Calculated properties

## Ag2 Bi3 Na1 S8 Zr1 (C2/m)
r²SCAN+rVV10 results
remark: doubtful: it includes the strain energy of another functional's geometry
energy of mixing from Ag3Bi3ZrS8 and Na3Bi3ZrS8 in the R-3m structure: 4.456 meV/atom